First-principles data

Formula & Symmetry & Method & Calculated smallest valence-to-conduction band gap at the same k-point [eV] \\
\hline
GaAl3AsSb3 & Amm2 & HSE06 & 0.505 \\
InPS3 & Cmc21 & DD-r2SCANH+SOC & 1.662 \\
AgCd2TlSe4 & I-42m & sX-LDA & 0.668 \\
monoclinic HgBeZn₂S₂Se₂ & P2 & HSE06 & 2.082 \\